Computed values

| Compound | Symmetry | Functional | B_0 [GPa] |
|---|---|---|---|
| CuIr2O6 (copper iridium oxide) | No. 150 | DFT (r2SCAN) | 250 |
| AuRhTeO6 | No. 163 | DFT (r2SCAN) | 142 |
| Bi3ScO6 (bismuth scandium oxide) | No. 14 | DFT (r2SCAN) | 127 |
| Sm2O2S | No. 164 | DFT (r2SCAN) | 122 |
| La6CoRu | R-3 | DFT (r2SCAN) | 33 |
| Mn-Al compound MnAl3 | No. 139 | DFT (r2SCAN) | 92 |
| Co-Ni compound Co28Ni | No. 217 | DFT (r2SCAN) | 218 |
| Rh4Pd2In2C (rhodium palladium indium carbide) | No. 123 | DFT (r2SCAN) | 194 |